Simulation summary

According to r²SCAN+D3(BJ), monoclinic C5H8Cl8Ta2O5 (P21/c) has a calculated band gap of 3.2 eV.

According to rVV10, rhombohedral CO14 (R-3m) has a median energy of the optical transitions of 8.272 eV.

At the DFT (LDA) level, NbSe2 (Pa-3) (remark: doubtful: it includes the strain energy of another functional's geometry) shows an energy relative to the octahedral (1T) structure of 416.4 meV/atom.

According to SCAN, CdIn2GeBi4 (I-42m) has a density of states within about 0.2 eV of the Fermi level of 0.126 states/eV per atom.

According to rev-vdW-DF2, Nb2VNi (Ama2) has a density of states within about 0.2 eV of the Fermi level of 1.372 states/eV per atom.

At the HSE06+D3 level, hexagonal SbSeBr (P63mc) (at the lattice parameters of SbSeCl) shows a calculated smallest direct gap of 1.358 eV, a shear modulus (Hill average) of 14.95 GPa, a Young's modulus (Hill average) of 38.34 GPa, an elastic constant C11 of 65.57 GPa, an elastic constant C12 of 26.23 GPa and an elastic constant C13 of 15.09 GPa.

At the MS1 level, orthorhombic CS2 (Cmce) (at 0.5 GPa) shows a calculated smallest direct gap of 3.420 eV.

At the r²SCAN+D3(BJ) level, monoclinic Hg2SO4 (P2/c) ((001)-plane biaxial strain: +2.4%) shows a longest distance from Hg to its first shell of neighbours of 2.245 Å and a strain normal to the (001) plane of -2.880 %.

According to DFT-PBEsol, rhombohedral Sn5Ge2Si3 (R3m) has a formation energy of 0.1 eV per atom.

At the DFT-PBEsol level, rhombohedral SrPbSSe (R3m) shows a lowest optical phonon at the zone centre (negative if imaginary) of 58.49 cm⁻¹, a mean electronic relative permittivity of 8.030 and a long-wavelength refractive index (mean over directions) of 2.834.

At the DFT (LDA) level, Ti3Mo5 (P4/mmm) (+2.4% biaxial strain in the (110) plane) shows a calculated band gap of 0.0 eV.

At the PET-MAD-S 1.6 (machine-learned potential) level, orthorhombic Cu2ZrSe2Te (Imm2) shows a volume of 25 Å³ per atom.

At the DFT-PBEsol level, tetragonal Ru6CoNi3 (P4mm) ((001)-plane biaxial strain: -1.2%) shows a lattice constant a of 2.567 Å, a lattice constant c of 18.33 Å, a density of 11.57 g/cm³, a mean distance to the nearest neighbour of 2.555 Å, a shortest distance from Ni to its first shell of neighbours of 2.559 Å and a longest distance from Ni to its first shell of neighbours of 2.581 Å.

At the DFT-r2SCAN level, orthorhombic Co2Ni3Cu2Al7 (Amm2) shows a density of states within about 0.4 eV of the Fermi level of 0.365 states/eV per atom.

According to PET-OMat-S (machine-learned potential), Li2MgCl4 (Cmmm) (remark: without LO-TO splitting) has a highest zone-center phonon frequency of 366 cm⁻¹.

At the rVV10 level, tetragonal AgPbOBr (P4/nmm) (at 2 GPa) shows a volume of 25 Å³ per atom.